Calculated properties

OH-terminated α-cristobalite SiO2(101), 4.9 single SiOH/nm², reaction O-Co(iPr-amd)* + H2S → O-Co(SH)* + HiPr-amd (co-reactant's ligand exchange; following O-H* + Co(iPr-amd)2 → O-Co(iPr-amd)* + HiPr-amd; the grafted Co is bonded to one O and one OH of the surface; iPr-amd = N,N'-diisopropylacetamidinato), surface supercell of 1.63 nm² / ωB97M-V//r2SCAN+rVV10 (remark: not checked against measurements; the reference surface isn't in its lowest form; the reference surface relaxed to a lower form) / energy of adsorption before reaction, with negative values for bound states: -0.44 eV / energy of reaction between isolated reactants and isolated products: 0.42 eV / ΔE_rxn from the separated reactants to the separated products, at the most favourable site found: 0.40 eV / E(adsorbed products) − E(separated reactants), before desorption: -0.90 eV / desorption energy of the gas-phase product: 1.32 eV
zircon-type ZrSiO4, Pd_Si / r2SCAN with HSE06 band edges (remark: such peaks were too low in GaN) / peak emission energy E_em for hole capture at charge -2 (if radiative): 2.71 eV